When Ag7Zn2GaSn2 (#65) is calculated with r²SCAN, the per-atom electron population of the occupied Ag(4d) states is 9.8, the E_F-referenced center of mass of the occupied Ag 4d partial DOS is -5.08 eV, the per-atom electron population of the occupied Zn(3d) states is 10, the E_F-referenced center of mass of the occupied Zn 3d partial DOS is -7.71 eV, the per-atom electron population of the occupied Ga(4s) states is 1.5 and the E_F-referenced center of mass of the occupied Ga 4s partial DOS is -6.23 eV.
When MnGeAsO (P4/nmm) is calculated with r2SCAN+rVV10, the per-atom electron population of the occupied Mn(3d) states is 5.7, the E_F-referenced center of mass of the occupied Mn 3d partial DOS is -2.58 eV, the per-atom electron population of the occupied Ge(4s) states is 1.6, the E_F-referenced center of mass of the occupied Ge 4s partial DOS is -5.78 eV, the per-atom electron population of the occupied Ge(4p) states is 1.3 and the E_F-referenced center of mass of the occupied Ge 4p partial DOS is -4.01 eV.
We ran r²SCAN on V2NiGe (#11) and found that its per-atom electron population of the occupied V(3d) states is 4.0, its E_F-referenced center of mass of the occupied V 3d partial DOS is -1.77 eV, its per-atom electron population of the occupied Ni(3d) states is 8.8, its E_F-referenced center of mass of the occupied Ni 3d partial DOS is -2.35 eV, its per-atom electron population of the occupied Ge(4s) states is 1.4 and its E_F-referenced center of mass of the occupied Ge 4s partial DOS is -9.78 eV.
We ran r²SCAN on SrSm2Al2O7 (#139) and found that its per-atom electron population of the occupied Sm(5d) states is 1.3, its barycentre of the filled part of the Sm 5d band referenced to the valence band edge E_v is -2.45 eV, its per-atom electron population of the occupied Al(3p) states is 0.7, its barycentre of the filled part of the Al 3p band referenced to the valence band edge E_v is -3.79 eV, its per-atom electron population of the occupied O(2p) states is 5.1 and its barycentre of the filled part of the O 2p band referenced to the valence band edge E_v is -2.07 eV.
When Ge(BF4)2 (#12) is calculated with r2SCAN+rVV10, the per-atom electron population of the occupied F(2p) states is 5.5 and the barycentre of the filled part of the F 2p band referenced to the valence band edge E_v is -2.80 eV.
When HfZrRu (I4mm) is calculated with r²SCAN, the per-atom electron population of the occupied Hf(5d) states is 2.9, the E_F-referenced center of mass of the occupied Hf 5d partial DOS is -1.91 eV, the per-atom electron population of the occupied Zr(4d) states is 3.0, the E_F-referenced center of mass of the occupied Zr 4d partial DOS is -1.78 eV, the per-atom electron population of the occupied Ru(4d) states is 7.4 and the E_F-referenced center of mass of the occupied Ru 4d partial DOS is -2.57 eV.
When La7Co4InGe12 (#83) is calculated with r²SCAN, the per-atom electron population of the occupied La(5d) states is 2.3, the E_F-referenced center of mass of the occupied La 5d partial DOS is -2.59 eV, the per-atom electron population of the occupied La(4f) states is 0.2, the E_F-referenced center of mass of the occupied La 4f partial DOS is -1.62 eV, the per-atom electron population of the occupied Co(3d) states is 7.9 and the E_F-referenced center of mass of the occupied Co 3d partial DOS is -1.58 eV.
We ran r2SCAN+U on BiFeO3 (bismuth iron oxide) (#99) and found that its per-atom electron population of the occupied O(2p) states is 5.1 and its barycentre of the filled part of the O 2p band referenced to the valence band edge E_v is -2.74 eV.
We ran r²SCAN on Zr2CoGa3 (Cm) and found that its per-atom electron population of the occupied Zr(4d) states is 3.1, its E_F-referenced center of mass of the occupied Zr 4d partial DOS is -2.04 eV, its per-atom electron population of the occupied Co(3d) states is 7.8, its E_F-referenced center of mass of the occupied Co 3d partial DOS is -1.93 eV, its per-atom electron population of the occupied Ga(4s) states is 1.0 and its E_F-referenced center of mass of the occupied Ga 4s partial DOS is -7.08 eV.
When Ti3Fe8In (R3m) is calculated with r²SCAN, the per-atom electron population of the occupied In(5p) states is 2.8 and the E_F-referenced center of mass of the occupied In 5p partial DOS is -3.58 eV.
When CaY2 (#139) is calculated with r²SCAN, the per-atom electron population of the occupied Y(4d) states is 2.1 and the E_F-referenced center of mass of the occupied Y 4d partial DOS is -0.80 eV.
We ran r²SCAN on Ag8InAl2 (#2) and found that its per-atom electron population of the occupied Al(3p) states is 2.7 and its E_F-referenced center of mass of the occupied Al 3p partial DOS is -3.33 eV.
When Ca3Mg2Cu2Sb4 (P-3m1) is calculated with r2SCAN+rVV10, the per-atom electron population of the occupied Cu(3d) states is 9.8, the barycentre of the filled part of the Cu 3d band referenced to the valence band edge E_v is -3.24 eV, the per-atom electron population of the occupied Sb(5s) states is 1.7, the barycentre of the filled part of the Sb 5s band referenced to the valence band edge E_v is -9.90 eV, the per-atom electron population of the occupied Sb(5p) states is 4.8 and the barycentre of the filled part of the Sb 5p band referenced to the valence band edge E_v is -2.89 eV.
When YCoSn2 (Immm) is calculated with r²SCAN, the per-atom electron population of the occupied Y(4d) states is 2.2, the E_F-referenced center of mass of the occupied Y 4d partial DOS is -2.32 eV, the per-atom electron population of the occupied Co(3d) states is 8.1, the E_F-referenced center of mass of the occupied Co 3d partial DOS is -1.26 eV, the per-atom electron population of the occupied Sn(5s) states is 1.4 and the E_F-referenced center of mass of the occupied Sn 5s partial DOS is -7.63 eV.
When YIr2Si2 (#129) is calculated with r²SCAN, the per-atom electron population of the occupied Y(4d) states is 2.1, the E_F-referenced center of mass of the occupied Y 4d partial DOS is -2.98 eV, the per-atom electron population of the occupied Ir(5d) states is 8.1, the E_F-referenced center of mass of the occupied Ir 5d partial DOS is -3.51 eV, the per-atom electron population of the occupied Si(3p) states is 2.8 and the E_F-referenced center of mass of the occupied Si 3p partial DOS is -4.34 eV.
We ran r2SCAN+rVV10 on RbTl4I5 (Immm) and found that its per-atom electron population of the occupied Rb(4p) states is 6.0, its barycentre of the filled part of the Rb 4p band referenced to the valence band edge E_v is -10.28 eV, its per-atom electron population of the occupied Tl(6s) states is 2.0, its barycentre of the filled part of the Tl 6s band referenced to the valence band edge E_v is -4.11 eV, its per-atom electron population of the occupied Tl(6p) states is 0.9 and its per-atom electron population of the occupied I(5p) states is 5.3.
When MnCo3Ga2 (#164) is calculated with r²SCAN, the per-atom electron population of the occupied Mn(3d) states is 5.7, the E_F-referenced center of mass of the occupied Mn 3d partial DOS is -2.27 eV, the per-atom electron population of the occupied Co(3d) states is 8.0, the E_F-referenced center of mass of the occupied Co 3d partial DOS is -1.72 eV, the per-atom electron population of the occupied Ga(4s) states is 1.2 and the E_F-referenced center of mass of the occupied Ga 4s partial DOS is -7.52 eV.
When Ca6RuN5 (#63) is calculated with r²SCAN, the per-atom electron population of the occupied Ru(4d) states is 6.6, the barycentre of the filled part of the Ru 4d band referenced to the valence band edge E_v is -3.54 eV, the per-atom electron population of the occupied N(2p) states is 4.6 and the barycentre of the filled part of the N 2p band referenced to the valence band edge E_v is -2.77 eV.
We ran r²SCAN on La4PdSn (P21/m) and found that its per-atom electron population of the occupied Sn(5s) states is 1.3, its E_F-referenced center of mass of the occupied Sn 5s partial DOS is -7.18 eV, its per-atom electron population of the occupied Sn(5p) states is 2.8 and its E_F-referenced center of mass of the occupied Sn 5p partial DOS is -1.93 eV.
When Y2Co2B2CN (P4mm) is calculated with r²SCAN, the per-atom electron population of the occupied Y(4d) states is 1.8, the E_F-referenced center of mass of the occupied Y 4d partial DOS is -3.36 eV, the per-atom electron population of the occupied Co(3d) states is 7.8, the E_F-referenced center of mass of the occupied Co 3d partial DOS is -1.90 eV, the per-atom electron population of the occupied B(2p) states is 2.4 and the E_F-referenced center of mass of the occupied B 2p partial DOS is -4.21 eV.
When La2NiPdO6 (#12) is calculated with r2SCAN+U, the per-atom electron population of the occupied Pd(4d) states is 7.9, the barycentre of the filled part of the Pd 4d band referenced to the valence band edge E_v is -3.62 eV, the per-atom electron population of the occupied O(2p) states is 4.9 and the barycentre of the filled part of the O 2p band referenced to the valence band edge E_v is -2.51 eV.
We ran r2SCAN+rVV10 on Ba2AgAs (Fm-3m) and found that its per-atom electron population of the occupied As(4p) states is 4.8 and its barycentre of the filled part of the As 4p band referenced to the valence band edge E_v is -1.54 eV.
We ran r²SCAN on Ti3Pt2Ga4 (C2/m) and found that its per-atom electron population of the occupied Ti(3d) states is 2.9, its E_F-referenced center of mass of the occupied Ti 3d partial DOS is -1.91 eV, its per-atom electron population of the occupied Pt(5d) states is 8.9, its E_F-referenced center of mass of the occupied Pt 5d partial DOS is -4.36 eV, its per-atom electron population of the occupied Ga(4s) states is 1.1 and its E_F-referenced center of mass of the occupied Ga 4s partial DOS is -7.48 eV.
When KUTiO5 (#15) is calculated with r2SCAN+U, the per-atom electron population of the occupied Ti(3d) states is 2.0, the barycentre of the filled part of the Ti 3d band referenced to the valence band edge E_v is -3.42 eV, the per-atom electron population of the occupied O(2p) states is 4.7 and the barycentre of the filled part of the O 2p band referenced to the valence band edge E_v is -2.85 eV.
When W2Fe5AlB2 (P4/mbm) is calculated with r²SCAN, the per-atom electron population of the occupied W(5d) states is 4.8, the E_F-referenced center of mass of the occupied W 5d partial DOS is -3.43 eV, the per-atom electron population of the occupied Fe(3d) states is 6.9, the E_F-referenced center of mass of the occupied Fe 3d partial DOS is -2.31 eV, the per-atom electron population of the occupied Al(3p) states is 2.4 and the E_F-referenced center of mass of the occupied Al 3p partial DOS is -4.06 eV.
When WP3O9 (#9) is calculated with r2SCAN+U, the per-atom electron population of the occupied W(5d) states is 3.9, the barycentre of the filled part of the W 5d band referenced to the valence band edge E_v is -2.62 eV, the per-atom electron population of the occupied P(3p) states is 1.0, the barycentre of the filled part of the P 3p band referenced to the valence band edge E_v is -7.58 eV, the per-atom electron population of the occupied O(2p) states is 4.8 and the barycentre of the filled part of the O 2p band referenced to the valence band edge E_v is -5.30 eV.
We ran r²SCAN on Ba5Ag3 (#140) and found that its per-atom electron population of the occupied Ba(5p) states is 6.0, its E_F-referenced center of mass of the occupied Ba 5p partial DOS is -14.66 eV, its per-atom electron population of the occupied Ag(4d) states is 9.9 and its E_F-referenced center of mass of the occupied Ag 4d partial DOS is -4.85 eV.
We ran r2SCAN+rVV10 on EuBi3O4Cl3 (I4mm) and found that its per-atom electron population of the occupied Bi(6p) states is 1.5, its E_F-referenced center of mass of the occupied Bi 6p partial DOS is -6.43 eV, its per-atom electron population of the occupied O(2p) states is 4.7, its E_F-referenced center of mass of the occupied O 2p partial DOS is -5.35 eV, its per-atom electron population of the occupied Cl(3p) states is 5.5 and its E_F-referenced center of mass of the occupied Cl 3p partial DOS is -5.18 eV.
When RaTiSi2O7 (#2) is calculated with r²SCAN, the per-atom electron population of the occupied Ti(3d) states is 2.1, the barycentre of the filled part of the Ti 3d band referenced to the valence band edge E_v is -2.41 eV, the per-atom electron population of the occupied Si(3p) states is 0.9, the barycentre of the filled part of the Si 3p band referenced to the valence band edge E_v is -4.60 eV, the per-atom electron population of the occupied O(2p) states is 5.1 and the barycentre of the filled part of the O 2p band referenced to the valence band edge E_v is -2.39 eV.
We ran r2SCAN+rVV10 on In2ThBr6 (C2/c) and found that its per-atom electron population of the occupied Br(4p) states is 5.3 and its barycentre of the filled part of the Br 4p band referenced to the valence band edge E_v is -2.08 eV.
When AcMgTlH (#129) is calculated with r²SCAN, the per-atom electron population of the occupied Tl(6p) states is 2.8, the E_F-referenced center of mass of the occupied Tl 6p partial DOS is -1.48 eV, the per-atom electron population of the occupied H(1s) states is 1.1 and the E_F-referenced center of mass of the occupied H 1s partial DOS is -4.23 eV.
When HfNi7As2 (#139) is calculated with r²SCAN, the per-atom electron population of the occupied Hf(5d) states is 3.2, the E_F-referenced center of mass of the occupied Hf 5d partial DOS is -3.32 eV, the per-atom electron population of the occupied Ni(3d) states is 8.9, the E_F-referenced center of mass of the occupied Ni 3d partial DOS is -2.28 eV, the per-atom electron population of the occupied As(4s) states is 1.6 and the E_F-referenced center of mass of the occupied As 4s partial DOS is -12.78 eV.